Computed values

When an O atom (bonded to 1 In, 1 Ga and 1 Zn; to 2 In, 1 Ga and 1 Zn without the defect; 2.33 Å from the defect) at an O vacancy holding two H (charge +2; as one H on metal and a hydroxyl; the missing O was bonded to 2 In and 2 Zn; nearest metals Zn at 1.7 Å, Zn at 1.9 Å, In at 2.9 Å, In at 3.4 Å and Ga at 3.5 Å) in amorphous InGaZnO<sub>4</sub> quenched at 270 K/ps is calculated with r²SCAN (remark: such values missed their lab check; a learned potential made the glass; includes a lasting rearrangement of the glass), the ¹⁷O quadrupole coupling constant (C_Q) is 3.99 MHz and the quadrupole asymmetry parameter η is 0.52.